Simulation summary

We ran SevenNet-0 (machine-learned potential) on a (10-10)-oriented surface of TaN (tantalum(III) nitride) [P63/mmc] (7.5 Å thin film) and found that its specific surface energy is 1.44 J m⁻².